First-principles data

Task: estimate the r2SCAN result for Al2CrS4 in I222.
Answer: maximum local moment m_max 3.33 μ_B, saturation magnetization 0.31 T and energy of the lowest non-ferromagnetic order relative to the ferromagnetic state 3 meV per magnetic atom

Q: What does r²SCAN+U give for Li2FeO4 in Fddd?
A: The maximum local moment m_max is 1.49 μ_B, the saturation magnetization is 0.00 T and the energy of the lowest non-ferromagnetic order relative to the ferromagnetic state is -8 meV per magnetic atom.

Q: What does r2SCAN give for Heusler Co2MnSi?
A: The maximum local moment m_max is 3.08 μ_B, the saturation magnetization is 1.34 T, the magnitude of the spin polarisation of the Fermi-level density of states is 100 % and the energy of the lowest non-ferromagnetic order relative to the ferromagnetic state is 182 meV per magnetic atom.
In experiments on it, the ordered moment is 3.6 μB (L21, for Mn) and the saturation magnetisation is 1.27 T (full Heusler).

Task: estimate the r2SCAN result for Ce5Fe2B6 in R-3m.
Answer: maximum local moment m_max 1.55 μ_B, saturation magnetization 0.05 T and magnitude of the spin polarisation of the Fermi-level density of states 3 %

Task: estimate the PBE result for MnRuAl in P3m1.
Answer: maximum local moment m_max 2.90 μ_B, saturation magnetization 0.05 T, magnitude of the spin polarisation of the Fermi-level density of states 43 % and energy of the lowest non-ferromagnetic order relative to the ferromagnetic state -136 meV per magnetic atom

Task: estimate the r²SCAN+U result for MnPtO4 in I41md.
Answer: maximum local moment m_max 2.54 μ_B, saturation magnetization 0.00 T and energy of the lowest non-ferromagnetic order relative to the ferromagnetic state -18.1 meV per magnetic atom

Task: estimate the r²SCAN+U result for AgNiF3 in R-3 (remark: the magnetic order is undecided).
Answer: maximum local moment m_max 1.74 μ_B, saturation magnetization 0.35 T and energy of the lowest non-ferromagnetic order relative to the ferromagnetic state -0.3 meV per magnetic atom

Q: What does r2SCAN give for Ag2NiO2 in P-31m?
A: The maximum local moment m_max is 1.58 μ_B, the saturation magnetization is 0.00 T, the magnitude of the spin polarisation of the Fermi-level density of states is 0.0 % and the energy of the lowest non-ferromagnetic order relative to the ferromagnetic state is -5 meV per magnetic atom.

Task: estimate the r2SCAN result for Mg2VO3 in Imm2.
Answer: maximum local moment m_max 2.14 μ_B, saturation magnetization 0.20 T and energy of the lowest non-ferromagnetic order relative to the ferromagnetic state -238 meV per magnetic atom

Q: What does r2SCAN give for Cs2CdTcCl6 in Fm-3m?
A: The maximum local moment m_max is 3.72 μ_B and the saturation magnetization is 0.00 T.

Task: estimate the r²SCAN+rVV10 result for FeC7I2 in P2.
Answer: maximum local moment m_max 3.44 μ_B, saturation magnetization 0.00 T, magnitude of the spin polarisation of the Fermi-level density of states 0.0 % and energy of the lowest non-ferromagnetic order relative to the ferromagnetic state -33 meV per magnetic atom

Task: estimate the r2SCAN result for Mn4CuSn2Sb2 in P-6m2.
Answer: maximum local moment m_max 3.92 μ_B, saturation magnetization 0.00 T, magnitude of the spin polarisation of the Fermi-level density of states 0.0 % and energy of the lowest non-ferromagnetic order relative to the ferromagnetic state -18 meV per magnetic atom

Task: estimate the r²SCAN+rVV10 result for NaVBr3 in R32.
Answer: maximum local moment m_max 2.57 μ_B, saturation magnetization 0.00 T and energy of the lowest non-ferromagnetic order relative to the ferromagnetic state -60 meV per magnetic atom

Task: estimate the r²SCAN+U result for Lu2FeO4 in I41/amd.
Answer: maximum local moment m_max 3.45 μ_B, saturation magnetization 0.00 T and energy of the lowest non-ferromagnetic order relative to the ferromagnetic state -2 meV per magnetic atom

Task: estimate the PBE result for Sr8Fe3N8 in C2/m.
Answer: maximum local moment m_max 2.37 μ_B, saturation magnetization 0.00 T, magnitude of the spin polarisation of the Fermi-level density of states 0.0 % and energy of the lowest non-ferromagnetic order relative to the ferromagnetic state -22 meV per magnetic atom

Task: estimate the PBE result for AgCrP2Se6 in Fdd2.
Answer: maximum local moment m_max 2.71 μ_B, saturation magnetization 0.15 T and energy of the lowest non-ferromagnetic order relative to the ferromagnetic state 6 meV per magnetic atom